Simulation summary

| Compound | Symmetry | Case | Theory | Remark | Surface energy γ [J m-2] |
|---|---|---|---|---|---|
| InGa4Sb5 | Imm2 | (1 0 0) surface | r²SCAN | - | 0.53 |
| BeGa2Se4 | I-4 | (1 0 0) surface | r²SCAN+rVV10 | - | 0.68 |
| NaLaMgTeO6 | Pc | (1 1 0) surface | r²SCAN | - | 1.31 |
| CaSb3S3Br5 | Pm | (1 0 -1) surface | r²SCAN+rVV10 | - | 0.21 |
| BaSrSb2O6 | R3 | (11-23) surface | r²SCAN | - | 0.31 |
| Sc2MnAl3 | R-3m | (12-32) surface | r²SCAN | - | 1.67 |
| spinel ZnIn2O4 | Fd-3m | (100) surface | r²SCAN | - | 1.10 |
| ScAuGe | P63mc | (10-12) surface | r²SCAN | - | 1.26 |
| CsDyTe4 | P4/nbm | (1 1 2) surface | r²SCAN+rVV10 | may be polar | 0.46 |
| Li2LuBiTe4 | P2/m | (1 0 -1) surface | r²SCAN+rVV10 | - | 0.41 |
| Ti15O14N7 | R3 | (0001) surface | r²SCAN | - | 0.42 |
| Sc2InN | P63/mmc | (20-21) surface | r²SCAN | - | 1.30 |
| In2SnN2 | P63/mmc | (0001) surface | r²SCAN | - | 0.16 |
| molybdenum trioxide | R3c | (10-14) surface | r²SCAN+U | - | 0.65 |
| KBiTe2 | Fd-3m | (1 0 0) surface | r²SCAN | - | 0.18 |
| BaPb2S3 | Immm | (011) surface | r²SCAN+rVV10 | - | 0.50 |
| CsErS2 | R-3m | (0001) surface | r²SCAN | - | 0.43 |
| NaSr3SiS3 | Pban | (0 0 1) surface | r²SCAN | - | 0.26 |
| Mg5Bi2Te2 | P42/nmc | (101) surface | r²SCAN+rVV10 | may be polar | 0.55 |
| Rh3PdIn4 | I4/mmm | (1 1 2) surface | r²SCAN | - | 1.22 |
| BaBeH4 | Pnma | (0 0 1) surface | r²SCAN | - | 0.37 |
| copper tantalum telluride | P-43m | (3 1 0) surface | r²SCAN+rVV10 | may be polar | 0.72 |
| Ta4Re3Pd | P4/mmm | (001) surface | r²SCAN | - | 2.98 |
| ScNiPd4Pt8 | P-1 | (2 -1 1) surface | r²SCAN | - | 1.64 |